DFT results

We ran HSE06 ΔSCF on r2SCAN+rVV10 geometries on a surface Si atom (bonded to 3 N, and to O of the adsorbate; 0.4 Å above the adsorbate-free surface's top heavy atom; one of 2 alike) beside intact adsorbed O3 on bare β-Si3N4(10-10) (coverage 0.76 per nm²) (remark: its lab check passed, but had no case like this; a bond of the surface opens) and found that its Si 2p3/2 BE (vs. E_vac of the adsorbate-free surface, one-point calibration to experiment) is 107.81 eV and its Si 2p3/2 chemical shift referenced to the substrate's own Si 2p3/2 line is 0.37 eV.

When a surface Si atom (bonded to Cl, Si and Ge, and to 2 F of the adsorbate; 1.7 Å below the adsorbate-free surface's top heavy atom) beside reacted XeF2 (split into Xe (with no bond to the surface), F (on Ge and Si) and F (on Si)) on Si₀.₅Ge₀.₅(100)-(2×1) with the dangling bond of every dimer atom saturated by one Cl (adsorbate coverage of 0.82 per nm²) is calculated with PBEsol ΔSCF on r2SCAN+rVV10 geometries (remark: its lab check passed, but had no case like this; one random arrangement of the alloy; other products may be lower), the Si 2p3/2 BE (vs. E_vac of the adsorbate-free surface, one-point calibration to experiment) is 107.47 eV and the Si 2p3/2 chemical shift referenced to the substrate's own Si 2p3/2 line is 2.11 eV.

When a surface Si atom (bonded to 3 Si, and to O and Ru of the adsorbate; 2.0 Å below the adsorbate-free surface's top heavy atom) beside reacted RuO4 (split into HO3Ru (with H from the slab, on Si) and O (on Si)) on hydrogen-terminated silicon (110) with one hydrogen atom on each outermost silicon atom (adsorbate coverage of 0.80 per nm²) is calculated with r2SCAN ΔSCF on r2SCAN+rVV10 geometries (remark: its lab check passed, but had no case like this; other products may be lower), the Si 2p3/2 BE (vs. E_vac of the adsorbate-free surface, one-point calibration to experiment) is 104.57 eV, the Si 2p3/2 chemical shift referenced to the substrate's own Si 2p3/2 line is 0.68 eV, the initial-state contribution to the Si 2p3/2 core-level shift relative to the substrate peak is 0.40 eV and the final-state contribution to the Si 2p3/2 core-level shift relative to the substrate peak is 0.28 eV.